Simulation summary

According to PBEsol, AgBa4 (space group Pm-3m) (remark: doubtful) has a resistivity at 300 K of 63 μΩ cm.

At the PBEsol level, MoN4Ti3 (space group P-6m2) shows a resistivity at 300 K of 41 μΩ cm.

According to PBEsol, A15 AuZr3 has a resistivity at 300 K of 46 μΩ cm.

At the r²SCAN level, PtRu (space group P4/nmm) shows a resistivity at 300 K of 9 μΩ cm.

At the PBEsol level, Ru6TaTi (space group P4/mmm) shows a resistivity at 300 K of 22 μΩ cm.

According to PBEsol, MgNi2P2Y (space group P-3m1) has a resistivity at 300 K of 19 μΩ cm.

According to PBEsol, C2VW (space group Amm2) has a resistivity at 300 K of 38 μΩ cm.

According to PBEsol, OSc (space group P6_3/mmc) has a resistivity at 300 K of 20 μΩ cm.